According to r2SCAN+rVV10, Ag3InHfO5 [P31m] has a magnetic moment of 0.00 μB per atom. At the r2SCAN level, LaCu3O6 [P-3m1] shows a magnetic moment of 0.00 μB per atom.